DFT results

* bulk tetragonal (P4mm) BaTiO3, at -1% biaxial strain in its (001) plane: r2SCAN+rVV10 (remark: not checked against measurements) spontaneous polarization normal to (001) 39.5 μC/cm²